Calculated properties

Formula  Symmetry  Method  Result
CuAg3In  Pnma  r²SCAN  density ρ 9.74 g/cm3; energy relative to the most stable decomposition products 89 meV atom⁻¹; cohesive energy 2.94 eV/atom; density of states at the Fermi energy 0.30 per eV per atom
Cs2SnSb2S6  P-3  r²SCAN  density ρ 4.01 g/cm3; energy relative to the most stable decomposition products -4 meV atom⁻¹; cohesive energy 3.27 eV/atom
Cu₂Ga₂TeS₃  C2  r²SCAN  density ρ 4.95 g/cm3; energy relative to the most stable decomposition products 42 meV atom⁻¹; cohesive energy 3.65 eV/atom
Zr₈N₇  C2/m  r2SCAN+rVV10  density ρ 7.15 g/cm3; energy relative to the most stable decomposition products 1 meV atom⁻¹; cohesive energy 7.34 eV/atom; density of states at the Fermi energy 0.30 per eV per atom